Calculated properties

Formula & Symmetry & Case & Method & Remark & Result \\
\hline
dissociative attachment process e + ZrCl(NH$_{2}$)$_{3}$ → Cl + Zr(NH$_{2}$)$_{3}$⁻ in the gas phase & - & - & r²SCAN-D4//ωB97X-D3(BJ) & not checked against measurements & reaction threshold energy from thermochemistry at 0 K 5.22 eV \\
aqueous-phase substitution reaction [Cu(H$_{2}$O)$_{4}$]⁺ + CH$_{5}$N → [Cu(CH$_{5}$N)(H$_{2}$O)$_{3}$]⁺ + H$_{2}$O & - & ligand, in any protonation state: methylamine & LC-ωPBE-D3(BJ)/SMD//B3LYP-D4 with no outer waters & the same calculation in ωB97M-V/SMD missed its lab check; the method's mean absolute error on like measurements is 8.8 log units & binding constant expressed as log10 K at 25 °C 7.2 \\
gas-phase reaction Al(CH3)3 + Si(O)(OSiH3)2 → Al(OSi(CH3)(OSiH3)2)(CH3)2 & - & second reactant: a molecular model of a silanone, which is an Si=O; surface modeled: silica & collision theory for hard spheres 5 Å across & not checked against measurements; no saddle was found, and the real rate may be far lower & base-10 logarithm of an upper limit to the limiting high-pressure rate constant k$_{∞}$ in cm³ molecule⁻¹ s⁻¹ at 100 °C -9.5; base-10 logarithm of an upper limit to the limiting high-pressure rate constant k$_{∞}$ in cm³ molecule⁻¹ s⁻¹ at 200 °C -9.4; base-10 logarithm of an upper limit to the limiting high-pressure rate constant k$_{∞}$ in cm³ molecule⁻¹ s⁻¹ at 300 °C -9.4; base-10 logarithm of an upper limit to the limiting high-pressure rate constant k$_{∞}$ in cm³ molecule⁻¹ s⁻¹ at 400 °C -9.4 \\
pair of neutral Be and Ar atoms in vacuum & - & ΔE = E$_{pair}$ − ΣE_atom, lowest electronic state identified & scalar-relativistic r²SCAN & not checked against measurements & interaction energy at a separation of 1.3 Å 8.654 eV; interaction energy at a separation of 1.4 Å 5.991 eV; interaction energy at a separation of 1.5 Å 4.283 eV; interaction energy at a separation of 1.6 Å 3.170 eV; interaction energy at a separation of 1.8 Å 1.908 eV; interaction energy at a separation of 2 Å 1.243 eV \\
gas-phase reaction TiI4 + HF → TiFI3 + HI & - & - & PBE0-D3(BJ) & not checked against measurements & molar enthalpy of reaction, Δ_rH_m, at 298 K -22.1 kJ/mol; entropy of reaction, ΔS$_{rxn}$ (T = 298 K, P = 1 bar) 23 J/(mol K) \\
elementary step CH$_{2}$N(C)CH$_{2}$* → CH$_{2}$NC* + CH$_{2}$* on Ni-terminated δ-phase Ni$_{2}$Si(100) (b < a < c setting) & - & - & harmonic transition-state theory on RPBE//rev-vdW-DF2 & - & log₁₀ of the forward rate constant k$_{f}$ (s⁻¹) at 200 °C 4.3; log₁₀ of the forward rate constant k$_{f}$ (s⁻¹) at 300 °C 6.0; log₁₀ of the forward rate constant k$_{f}$ (s⁻¹) at 400 °C 7.3; log10 of the reverse rate constant in s⁻¹ at 300 °C, per site at unit coverages -1.8 \\
hexagonal La$_{2}$O$_{3}$ & - & substitutional zinc on the lanthanum site (Zn$_\text{La}$), net spin moment: 3 μB for charge +2, 2 μB for charge +1 & DD-r²SCAN & the same atoms are lower as another defect; the spin is unsure & mass-weighted structural difference ΔQ = (Σ m$_{i}$ ΔR_i²)^½ between charge states +2 and +1 3.54 amu^½ Å; maximum atomic displacement between charge states +2 and +1 0.17 angstrom \\
Ruddlesden-Popper Sr2TiO4 with 2 K for Sr and 2 Ta for Ti in 4 formula units & - & lowest arrangement found, stress-free, space group P4mm & r²SCAN+rVV10 & not checked against measurements & average Ta bond length 1.967 angstrom; shortest Ta bond length 1.894 angstrom; effective number of nearest neighbors around Ta 5.8; maximum Ta displacement from the ideal position 0.06 angstrom; maximum O displacement from the ideal position 0.10 angstrom \\
elementary step MoBr$_{4}$* + Zn* ⟶ MoBr$_{3}$* + ZnBr* on Zn-precovered Mo(110) at 14.3 Zn per nm² & - & supercell area of 1.12 nm² & harmonic transition-state theory on optB88-vdW//rev-vdW-DF2 & the same calculation in rev-vdW-DF2 missed its lab check on clean surfaces' barriers; the barrier may be too low, as DFT didn't follow the whole path; DFT didn't follow the whole path; may be too fast, as any rise to the separated fragments isn't counted & lg(k$_{f}$/s⁻¹) at 200 °C, site-normalised, unit coverages 10.9; lg(k$_{f}$/s⁻¹) at 300 °C, site-normalised, unit coverages 11.2; lg(k$_{f}$/s⁻¹) at 400 °C, site-normalised, unit coverages 11.5 \\
Ge(100)-(2×1), with one OH and one H on each dimer, and every OH on the same side of the row & - & reaction O-H* + SiH2(NEt2)2 → O-SiH2(NEt2)* + HNEt2 (first ligand exchange), 1.28 nm² cell & r²SCAN+rVV10 & - & new Si-O bond length in the product 1.65 angstrom \\
an O vacancy in amorphous In-Ga-Zn oxide (In:Ga:Zn = 4:1:1) & - & 174-atom sample no. 2 & HSE06 hybrid DFT & a learned potential made the glass; not checked against measurements; the highest saddle's energy is only estimated; corrected for the glass's own relaxation & macroscopic migration barrier, highest saddle on the easiest long-range path minus deepest-site energy, q = +2 1.53 eV \\
a 3-layer stack of MoSe2 in AbA BcB AbA stacking & - & sites lettered from the bottom, anions in capitals, doped by two symmetric gates, carriers at 300 K, atoms held fixed & rev-vdW-DF2 & not checked against measurements & carrier density in layer 1 from the bottom normalized to the total of 1×10¹³ electrons/cm² 0.30; carrier density in layer 2 from the bottom normalized to the total of 1×10¹³ electrons/cm² 0.40; carrier density in layer 3 from the bottom normalized to the total of 1×10¹³ electrons/cm² 0.30; carrier density in layer 1 from the bottom normalized to the total of 3×10¹³ electrons/cm² 0.32; carrier density in layer 2 from the bottom normalized to the total of 3×10¹³ electrons/cm² 0.36; carrier density in layer 3 from the bottom normalized to the total of 3×10¹³ electrons/cm² 0.32 \\
Li4Sr3Sb4 & Immm & r2SCAN structure, axes a < b < c & LAK & without dispersion, so weakly bound layers or chains may lie too far apart; its Fermi surface is small, so slight doping could change this greatly & ρλ along the a axis at constant λ 286 ×10⁻¹⁶ Ω m²; ρλ along the b axis at constant λ 121 ×10⁻¹⁶ Ω m²; ρ₀λ product along c (constant mean free path approximation) 1590 ×10⁻¹⁶ Ω m²; resistivity scaling figure of merit ρλ (constant-λ approximation, from orientation-averaged σ) 242 ×10⁻¹⁶ Ω m² \\
In4AsP3 & P-43m & H on P's site, an ordered alloy & DD-RSH-CAM & - & (0/2+) defect level above the top of the valence band 0.50 eV; (0/2+) defect level below the bottom of the conduction band 0.67 eV \\
Ta(NH)Cl* dissociation to Ta(NH)* + Cl* over ε-TaN(10$\bar{1}$1) with N termination & - & - & harmonic transition-state theory on rev-vdW-DF2 & this method missed its lab check on barriers & log₁₀ of the forward rate constant k$_{f}$ (s⁻¹) at 200 °C 5.8; log₁₀ of the forward rate constant k$_{f}$ (s⁻¹) at 300 °C 6.9; log₁₀ of the forward rate constant k$_{f}$ (s⁻¹) at 400 °C 7.7; log10 of the reverse rate constant in s⁻¹ at 300 °C, per site at unit coverages 9.3 \\
protolytic cleavage of a ligand from NbCl$_{5}$ by CH$_{3}$CH(CH$_{3}$)OH yielding Nb(CH$_{3}$CH(CH$_{3}$)O)Cl$_{4}$ and HCl in the gas phase & - & - & CCSD(T)//ωB97X-D3(BJ) & the same calculation in ωB97M-V missed its lab check on transition metals' reaction enthalpies & H(products) − H(reactants) at 298 K -49.1 kJ/mol \\